compound & system & functional & remark & vertical emission energy if radiative (hole capture at charge +1) [eV] & vertical photoionization energy (hole release from charge +2) [eV] \\
\hline
baddeleyite-type HfO2 & substitutional technetium impurity at the hafnium site, net spin 1 μB at charge +2 and 2 μB at charge +1 & DD-r²SCAN & the host also self-traps holes; such values missed their lab check & 0.31 & 2.29 \\